First-principles data

gas-phase reaction W((CH3)3CN)2(N(CH3)2)2 → W((CH3)3CN)2(N(CH3)2) + N(CH3)2 by r2SCAN-D4//PBE0-D3(BJ) (remark: not checked against measurements) => reaction enthalpy at 298 K 334.8 kJ/mol
AlH2(CH3)···CH3SiH2SiH3 product complex formed by gas-phase ligand exchange between AlH(CH3)2 and Si2H6, in the singlet electronic state by ωB97X-D3(BJ) => Al-C distance (bond that the reaction breaks) 3.61 Å, Al-C Mayer bond order (bond that the reaction breaks) 0.00, Si-H distance (bond that the reaction breaks) 2.80 Å, Si-H Mayer bond order (bond that the reaction breaks) 0.03, Al-H distance (bond that the reaction forms) 1.60 Å, Al-H Mayer bond order (bond that the reaction forms) 0.87
the Mo adatom on Al/Mo-terminated A15 Mo3Al(211), ideal cut, lowest-energy termination by RPBE (remark: the same calculation in r2SCAN missed its lab check on pure metals' adatoms; this ideal face wouldn't be stable in equilibrium) => migration barrier (along [01-1]) 1.42 eV, activation energy of diffusion, formation plus migration (along [01-1], stoichiometric crystal at 300 °C) 1.85 eV, migration barrier (across [01-1]) 1.27 eV, activation energy of diffusion, formation plus migration (across [01-1], stoichiometric crystal at 300 °C) 1.70 eV, migration barrier counted from the lowest metastable state on its path (across [01-1]) 0.70 eV
Rh atom dissolved interstitially in amorphous Ta39Al14N47, relaxation started from the biggest holes in the network, averaged over sites by PBEsol on r2SCAN geometries (remark: not checked against measurements; a learned potential made the glass) => solution energy (against bulk Rh) 0.63 eV